DFT results

crystal, symmetry, case, functional, remark, result
P42/mnm MgF2(110) on F-43m CdTe(110), -, -, r2SCAN+rVV10, -, work of separation 0.545 J/m²; shortest distance across 2.39 Å; interface dipole 0.400 eV
β-Al0.25In0.25Ga1.5O3/β-Al1.5In0.5O3 on β-Al0.5In0.5GaO3(010), -, -, a dielectric-dependent hybrid + SOC, -, electron barrier from the first layer into the second 0.827 eV; computed first layer's gap 4.86 eV; computed second layer's gap 5.94 eV
AgNbO3/NaSbO3 heterojunction on a (001) La0.5Y0.5GaO3 substrate, -, -, a dielectric-dependent hybrid + SOC, this method failed a lab check: barrier for electrons, electron barrier from the first layer into the second -0.178 eV
"Ti5Al2C3(0001) on 4H SiC(0001)B, lattice match 2", -, -, r2SCAN+rVV10, -, shortest distance across 2.31 Å; interface dipole -0.406 eV
Ti3AlN(110) on SnO2(100), -, -, r2SCAN+rVV10, -, shortest distance across 1.86 Å; interface dipole -1.77 eV
NaBr(100) on As2Se3(010), -, -, r2SCAN+rVV10, -, work of separation 0.252 J/m²; shortest distance across 3.12 Å; interface dipole -0.0918 eV
InGaAl2N4, "Pmn21, #31", -, r2SCAN+rVV10, -, volume 11.7 Å³ per atom
LaGaO3/NaSbO3 on SrTiO3(001), -, -, a dielectric-dependent hybrid + SOC, -, hole barrier from the first layer into the second 0.654 eV; computed first layer's gap 5.78 eV; computed second layer's gap 3.31 eV
BiAl0.75Sc0.25O3/LaAlO3 heterojunction on a (001) LaAlO3 substrate, -, -, a dielectric-dependent hybrid + SOC, this method failed a lab check: barrier for electrons, electron barrier from the first layer into the second 1.35 eV
Hf5Al3N, "P63/mcm, #193", -, DFT (r2SCAN), -, volume 17.6 Å³ per atom
V2Be3Si, "P63/mmc, #194", -, DFT (r2SCAN), -, shear modulus 173 GPa; Young's modulus 395 GPa
C2/c Y2GeO5(20-1) on R-3m RbTmO2(0001), -, -, r2SCAN+rVV10, -, work of separation 0.180 J/m²; shortest distance across 3.10 Å; interface dipole 0.758 eV
ZrTa3Re4, "Im-3m, #229", partner: Zn(0001), r2SCAN+rVV10, -, work of adhesion to Zn(0001) by r2SCAN+rVV10 3.68 J/m²; wetting ratio with Zn(0001) by r2SCAN+rVV10 3.09
RbLuO2(0001) grown on KLuS2(0001), -, -, r2SCAN+rVV10 with HSE06 band edges, -, valence offset (film less substrate) -0.570 eV; conduction offset (film less substrate) 1.32 eV
BaPd(010) on Pd3Sn(100), -, -, r2SCAN+rVV10, -, work of separation 1.96 J/m²; shortest distance across 2.81 Å; contact potential -2.80 eV
SrO(100) on La2SiO5(100), -, -, r2SCAN+rVV10, -, work of separation 1.15 J/m²; shortest distance across 2.43 Å; interface dipole -0.0605 eV
F-43m ZnS(110) on R-3m CsICl2(01-12), -, -, r2SCAN+rVV10 with HSE06 band edges, -, valence offset (film less substrate) 0.729 eV; conduction offset (film less substrate) 0.927 eV
Ta6C2N, "P-31m, #162", -, DFT (r2SCAN), -, bulk modulus 289 GPa
"PbI2(0001) [4H polytype] on KErTe2(10-11), lattice match 2", -, -, r2SCAN+rVV10, -, work of separation 0.166 J/m²; shortest distance across 3.35 Å; interface dipole 0.249 eV
Mn3Fe3Co2Ni4, Pmm2, -, DFT (r2SCAN), -, energy of formation -0.19 eV per atom
Hf8Ga4N, P4/mmm, -, DFT (r2SCAN), -, shear modulus 60 GPa; Young's modulus 156 GPa
Lu2Zr2Cu2O, "I4/mmm, #139", -, DFT (r2SCAN), -, energy of formation -0.98 eV per atom
BiTi8O7(010)/PbBr2(001), -, -, r2SCAN+rVV10 with HSE06 band edges, this method failed a lab check: a barrier's change between two metals on one substrate, electron barrier 0.0901 eV; hole barrier 3.42 eV
Ir(111)/MgCl2(0001), -, -, r2SCAN+rVV10 with HSE06 band edges, this method failed a lab check: a barrier's change between two metals on one substrate, electron barrier 3.00 eV; hole barrier 4.00 eV